Simulation summary

We ran HSE06 on the V2MoGe6(001) surface in C222, no. 21 (film thickness 13.2 Å) (remark: doubtful: it includes the strain energy of another functional's geometry) and found that its surface energy σ is 1.03 J/m².
We ran r²SCAN on a neutral O vacancy (site 2 of 3) in CdZn2O3 in Cc (36-atom cell, from the pure elements) and found that its ΔEf is 3.60 eV.
When In2Al2BAs5 in R3m is calculated with PBEsol, the arithmetic mean of the Voigt and Reuss shear moduli is 32.10 GPa, the aggregate Young's modulus Y (VRH) is 83.29 GPa, the elastic stiffness coefficient c11 is 107.3 GPa, the elastic stiffness coefficient c12 is 47.63 GPa, the elastic stiffness coefficient c13 is 40.17 GPa and the elastic stiffness coefficient c33 is 150.5 GPa.
We ran PBEsol on CdZnSiGeAs4 in I-4 and found that its formation enthalpy is -0.10 eV atom⁻¹.
When Mg3Zn3SeO5 in R32 is calculated with HSE06, the calculated E_gap is 2.25 eV.
When a neutral Zr vacancy (15-fold site) in Zr3AlS in Cmcm (30-atom cell) is calculated with r²SCAN, the maximum host-atom displacement is 0.315 angstrom.
We ran PET-OMat-S (machine-learned potential) on Ge substituting for Si (site 3 of 3) in Ca4Au5Si3 in Cm (1 in 9) and found that its energy of substitution is -0.13 eV.
When CsMgP in P4/nmm, no. 129 is calculated with PET-OMat-S (machine-learned potential), the mean atomic volume is 30.1 Å³/atom.